Simulation summary

crystal  system  method  remark  free-surface segregation energy from an interstitial site in bulk TiSi₂ (negative if bound), solute on the TaN fracture surface [eV]
interstitial C at the coincidence interface of C54 TiSi2(001) with Ta-terminated WC-type TaN(0001)  one solute in every 1.38 nm², 7:19 surface cells coincident, 4.2° twist, TaN lattice strained by -1.2% and -1.8%, axes ordered from a (shortest) to c (longest)  DFT (r2SCAN)  not checked against measurements; an idealized interface, with no sites tried inside the TaN; the host has moments that may be an artifact; the conductor would break within itself first  -2.29